With r2SCAN, we obtain for a-TiO2-ZrO2-La2O3 (molar ratio 41.7:39.3:19) (remark: a learned potential made the glass) a DC dielectric constant of 25.1.
Calculations on a-Se81Ge19 with r²SCAN+D3 (remark: a learned potential made the glass) yield a formation energy per atom of -0.0813 eV per atom.